formula; symmetry; system; method; remark; result
gaseous CoCl2(thf); -; name: dichloro(tetrahydrofuran)cobalt; G0W0@ωB97X-D3(BJ)//ωB97X-D3(BJ); not checked against measurements; "binding energy of occupied level 19, counted from the highest, with levels of like energy grouped 13.4 eV; binding energy of occupied level 20, counted from the highest, with levels of like energy grouped 13.4 eV; binding energy of occupied level 21, counted from the highest, with levels of like energy grouped 13.7 eV; binding energy of occupied level 22, counted from the highest, with levels of like energy grouped 14.1 eV; binding energy of occupied level 23, counted from the highest, with levels of like energy grouped 14.3 eV; binding energy of occupied level 24, counted from the highest, with levels of like energy grouped 14.4 eV"
additional C atom in a-Ta4N; -; one cell, most favorable site, Ta–2.16/2.18/2.19/2.22/2.25/2.28 Å; r2SCAN; "a most stable site has a host atom moved to another place, and a lower one may have been missed; a learned potential made the glass"; "AIM charge of C -1.97 e; approximate partial atomic volume of carbon 3.6 Å^3; largest displacement of any host atom (here N) 2.92 Å"
the product complex of the gas-phase ligand exchange W(CH3)3Br2 + Al(CH3)3 → W(CH3)4Br + Al(CH3)2Br; -; doublet; PBE0-D3(BJ)//ωB97X-D3(BJ); "not checked against measurements; strong spin-orbit coupling is left out"; relative enthalpy ΔH at 298 K (isolated reactants taken as zero) -82.3 kJ mol⁻¹
hydroxylated (001) face of monoclinic-phase HfO2 bearing 7.6 bridging OH groups per square nanometer; -; "surface O atom (bonded to 2 Hf, and to Hf of the adsorbate; 0.1 Å below the adsorbate-free surface's top heavy atom; one of 2 alike) beside the adsorbed product of the step O-H* + O-Hf(C5H5)(NMe2)2* → (O)2Hf(C5H5)(NMe2)* + HNMe2 (earlier: HfCp(NMe2)3 binds at O-H and loses NMe2 as HNMe2), adsorbed at an areal density of 0.95/nm²"; r²SCAN+rVV10; the product may have lower forms; "O-Hf bond length (min) 2.04 Å; largest bond length d(O–Hf) 2.12 Å; bond length between surface O and adsorbate Hf 2.04 Å"
amorphous In-Ga-Zn oxide (In:Ga:Zn = 2:1:3); -; "In atom (bonded to 5 O; to 6 O without the defect; 2.41 Å from the defect) at an O vacancy holding two H (charge +2; as one H on metal and a hydroxyl; the missing O was bonded to 3 In and 1 Zn; nearest metals In at 2.0 Å, Zn at 2.3 Å, In at 2.4 Å, In at 2.8 Å and Zn at 2.8 Å)"; r2SCAN; "such values missed their lab check, which had only other elements; a learned potential made the glass"; "nuclear quadrupole interaction constant C_Q(¹¹⁵In) -242 MHz; quadrupole asymmetry parameter η 0.75"
zinc blende gallium arsenide; -; calcium in an interstitial position, lowest-energy state along the hop path; PBEsol; the same calculation in r2SCAN missed its lab check; "relaxation volume in charge state +2 with the Fermi level at the valence band maximum 27.9 Å^3; relaxation volume in charge state +2 with the Fermi level at the conduction band minimum 62.2 Å^3"
oxygen interstitial defect in a-In-Ga-O, In/Ga = 3/1; -; charge -2, as an oxide ion, with O bonded to Ga at 1.82 Å, In at 2.13 Å, In at 2.19 Å, In at 2.37 Å; r2SCAN; a learned potential made the glass; "wavenumber of the highest harmonic normal mode of the defect in a frozen host 680 cm-1; Bader charge on that O atom -1.30 e"
gaseous MgCp(vinyl); -; name: (cyclopentadienyl)(vinyl)magnesium; ωB97M-V//ωB97X-D3(BJ); not checked against measurements; "ionization energy without geometry relaxation 8.88 eV; adiabatic ionisation energy 8.22 eV"
supported Al_3 cluster on bare RuO2(110); -; most stable isomer lying flat on the surface; PBEsol; the slab's magnetism may be an artefact; "minimum Al-Al interatomic distance in the cluster 2.80 Å; min. distance to a surface oxygen atom 1.76 Å; net Bader charge of the cluster 4.99 e; net Hirshfeld spin moment of the cluster 0.0 μ_B; metal–support adhesion energy of the whole cluster, with the free cluster held in its adsorbed shape (positive if bound) 10.57 eV"
a-C:H with 36 at.% H (modeled as C96H54); -; reaction C=C + HBr → C(Br)-CH of one molecule with one C=C bond, at one 1.34 Å bond picked as typical, with the attacked C bonded to 1 H and 2 C, and the double bond's other C to 3 C at angles of 113° and 127° to the bond; r²SCAN+rVV10; "the glass is a bond-switching model; the highest of 2 saddles"; change in zero-point energy from the isolated gas molecule and empty glass to the transition state 0.10 eV
H-terminated 4H-SiC(000-1), one H per top C atom; -; etch step (*Si)3CH + OH(g) → (*Si)3C• + H2O(g) (OH• taking H), 0.98 nm² surface cell; RPBE//r²SCAN+rVV10; "r2SCAN+rVV10 missed its lab check on barriers; no saddle was found; on the hexagonally stacked one of this polytype's two terraces; semilocal DFT tends to lower or remove radicals' barriers"; Ea,overall (largest rise from any state to a later one, incl. desorption) 0.08 eV
a-SiO2 slab with a surface OH concentration of 4.1 per nm²; -; "reaction O-H* + O-InEt2* → (O)2InEt* + C2H6 (later ligand exchange; following O-H* + InEt3 → O-InEt2* + C2H6; the grafted In is bonded to one O and one OH of the surface), 1.45 nm² supercell"; transition-state theory on HSE06-D3(BJ)//r²SCAN+rVV10 with a ωB97M-V cluster correction; "r2SCAN+rVV10 missed its lab check on barriers; one patch of a glass that a learned potential made"; "log10 of the barrier-crossing rate constant (k in s⁻¹) at 100 °C -4.4; log10 of the barrier-crossing rate constant (k in s⁻¹) at 200 °C -0.7; log10 of the barrier-crossing rate constant (k in s⁻¹) at 300 °C 1.8; log10 of the barrier-crossing rate constant (k in s⁻¹) at 400 °C 3.5"
polar orthorhombic (Pca21) ZrO2 with Ge on 3.12% of the cation sites and Sn on 3.12% of the cation sites; -; stress-free, one quasi-random Zr30GeSnO64 cell, single domain, axis 1 the long one and 3 along the polarization as counted from fluorite; r²SCAN+rVV10; not checked against measurements; "elastic modulus C11 315 GPa; elastic modulus C22 372 GPa; elastic modulus C33 371 GPa; elastic modulus C23 122 GPa; elastic modulus C13 88 GPa; elastic modulus C12 118 GPa"
wurtzite zinc oxide; -; substitutional rhenium on the zinc site, charge +3, spin 1, about C3v symmetry, nucleus: Re with 5 O at 1.86 to 2.10 Å, part of the defect and with the most spin; HSE06; "transition-metal guests' couplings missed their lab check; the orbital term is left out, and may be large"; anisotropic ¹⁸⁷Re hyperfine constant b (A∥ = a + 2b) 115 MHz
BPSG (Si28B6P4O75 model, Si:B:P = 14:3:2); -; reaction B-O + H2S → B-SH + H-O of one molecule with one B-O bond, at one 1.36 Å bond picked as typical, with the attacked B bonded to 3 O, and the leaving O to 1 B and 1 Si at an angle of 137° to the bond, before the molecule comes; r²SCAN+rVV10; the glass is a bond-switching model; "Bader atomic charge Q of the attacked boron centre 2.44 e; Bader charge q(O) of the leaving atom -1.62 e"
cubic diamond (carbon); -; carbon self-interstitial neighboring substitutional magnesium, charge -2, C1 but nearly Cs symmetry, local vibrational mode: the highest of 2 found about its light atoms, mostly of atoms other than the defect's C; r2SCAN; the defect has a further local mode, which wasn't calculated; ¹²C→¹³C isotope shift of the harmonic frequency at a nearby C atom -34.6 cm-1
bare (0001) face of beta-Si3N4; -; "surface Si atom (bonded to 3 N, and to Cl of the adsorbate; 0.3 Å below the adsorbate-free surface's top heavy atom; Si-N 1.61 to 1.75 Å, Si-adsorbate Cl 2.24 Å; one of 2 alike) beside intact adsorbed TaCl5, adsorbed at an areal density of 0.67/nm²"; HSE06 ΔSCF on r²SCAN+rVV10 geometries; "its lab check passed, but had no case like this; the surface is metastable, as it has a lower form; partly dissociated, with a bond stretched by over 18%"; "binding energy Eb of the silicon 2p3/2 level with respect to the vacuum level of the surface without adsorbates (calibrated to one measured line) 107.08 eV; Si 2p3/2 CLS relative to the substrate component 0.27 eV"
complex of one oxygen vacancy and 2 hydrogen atoms near the a-HfO2/a-SiO2 interface; -; 2.0 Å into the a-HfO2 from interface 1; HSE06; "one site in one model; not checked against measurements"; Eb (positive = bound) vs. 2 isolated interstitial H atoms 3.8 Å into a-HfO2, EF at the CBM of a-HfO2 -3.25 eV
polar orthorhombic (Pca21) ZrO2 with Ge on 6.25% of the cation sites and Sn on 6.25% of the cation sites; -; stress-free, one quasi-random Zr28Ge2Sn2O64 cell, uniform polarization reversal with the polar and spacer layers swapping roles; HSE06 on r²SCAN+rVV10 geometries; not checked against measurements; energy barrier to polarisation reversal, ΔEb 8.0 meV per formula unit
one Ti adatom on strained Ir(111) (εxx = εyy = +3%); -; -; r²SCAN+rVV10; -; "nearest-neighbour distance to Ir at the saddle point for the most facile hop 2.28 Å; perpendicular height at the transition state for the most favourable hop, referenced to the clean surface's highest atom 1.68 Å; q_Bader at the saddle point of the easiest hop 1.34 e; adatom spin moment magnitude (Hirshfeld) at the lowest-barrier hopping saddle point 0.00 μ_B"
HfZrO4 (HZO); Pc; substitutional yttrium on the zirconium site, polar orthorhombic, layer-by-layer Hf/Zr ordering on (001), defect charge 0, total spin 1/2, defect point group ≈ C1; HSE06; a lower, rearranged state exists; "total spin population on the Hf atoms -0.03 electrons; total spin population on the O atoms 1.04 electrons; total spin population on the Y atoms 0.00 electrons; total spin population on the Zr atoms -0.01 electrons"
tetragonal strontium titanate; I4/mcm; substitutional vanadium on the titanium site, charge -1, spin 1, about C1 symmetry, nucleus: Ti with 6 O at 1.84 to 2.04 Å, 3.85 Å from the atom with the most spin; DD-PBE0 on HSE06 geometries; some of the distortion may be the host's own; spin-up minus spin-down electron count in the atom's Voronoi cell 0.035 electrons
dissociation step Al(CH3)2Cl(ad) → Al(CH3)Cl(ad) + CH3(ad) on Al/Sc-terminated Al3Sc(111) precovered with 10.3 × 10¹⁴ Sc atoms/cm²; -; surface cell area 1.16 nm²; harmonic transition-state theory on RPBE//rev-vdW-DF2; "the surface itself rearranges; the program warned about an electronic state; an adsorbed state may be short-lived; it may split as it lands; the barrier may be too high, as the path starts above the reactants' lowest state; may be too fast, as any rise to the separated fragments isn't counted"; "log10 of the forward rate constant in s⁻¹ at 200 °C 3.1; log10 of the forward rate constant in s⁻¹ at 300 °C 4.9; log10 of the forward rate constant in s⁻¹ at 400 °C 6.2"
aqueous etch step in which water, assisted by NH3, cleaves the Si-Si bond of the Si cluster model Si(SiH3)3-SiH3; -; 3 extra explicit H2O, [etchant] = 1 M, associative pathway; LC-ωPBE-D3(BJ)/SMD//B3LYP-D4; this method missed its lab check; "Gibbs free energy of activation ΔG‡ at 25 °C for the greatest climb from the reactants or any previously reached minimum 121.9 kJ mol⁻¹; base-10 logarithm of the per-bond Eyring rate in s⁻¹ at 25 °C and an etchant concentration of 1 mol L⁻¹ -8.6"